## Ge₂SSe₃ [C2]
r²SCAN+D3(BJ)-ATM results
calculated band gap: 2.00 eV

## LiSnAs [R3̄m], (101̄0) in-plane biaxial strain of -3%, no out-of-plane cell relaxation
DFT-HSE06 results
calculated band gap: 0.00 eV

## ZrVSn [P4/nmm], at the lattice parameters of ZrTiSn
DFT-HSE06 results
calculated band gap: 0.00 eV

## rubidium hexafluorotitanate [Fm3̄m], at the lattice parameters of Cs₂TiF₆
DFT-HSE06 results
calculated band gap: 7.32 eV

## In₂Al₃PAs₄ [I4̄m2]
DFT-HSE06 results
calculated band gap: 1.79 eV

## In2S [Cmcm]
optB86b-vdW results
calculated band gap: 0.00 eV

## ZrTi₂C [C2/m]
DFT-HSE06 results
calculated band gap: 0.00 eV

## Ca₂GeSe₄ [Ama2]
DSH results
calculated band gap: 3.09 eV